Simulation summary

- HCOOH* → COOH* + H* on Ru(0001) at a p-cymene precoverage of 0.6 nm⁻², 1.59 nm² cell, cymene: p-cymene: r2SCAN+rVV10//rev-vdW-DF2 (remark: the same calculation in rev-vdW-DF2 missed its lab check on clean surfaces' barriers; the clean surface's cell may differ in width) ΔE_TS relative to the clean surface (gas-phase reference for both) 0.12 eV
- decomposition of H2O* into OH* and H* over Rh(211) with MeCp preadsorbed at 1.7 × 10¹⁴ cm⁻², slab cell with a surface area of 1.78 nm²: rev-vdW-DF2 (remark: this method missed its lab check on clean surfaces' barriers; the layer has a lower arrangement that the search missed; counts from the reactant's rearranged layer; the clean surface's cell may differ in width) ΔE_TS relative to the clean surface (gas-phase reference for both) 0.09 eV